| Formula | Space group | Theory | Result |
|---|---|---|---|
| 12R-Rb2LiFeF6 | R-3m | r²SCAN+U | ρ 4.05 g/cm³; energy relative to competing phases -9 meV atom⁻¹ |
| KBiGeTe3 | P3m1 | r²SCAN | ρ 5.77 g/cm³; energy relative to competing phases 47 meV atom⁻¹; atomisation energy per atom 2.77 eV/atom |
| Rh3Te8 | R-3 | r²SCAN+rVV10 | ρ 8.19 g/cm³; energy relative to competing phases -19 meV atom⁻¹; atomisation energy per atom 3.82 eV/atom; N(E_F) 0.30 per eV per atom |
| RuIr3 | I4/mmm | r²SCAN | ρ 20.08 g/cm³; energy relative to competing phases 1 meV atom⁻¹; atomisation energy per atom 6.93 eV/atom; N(E_F) 0.83 per eV per atom |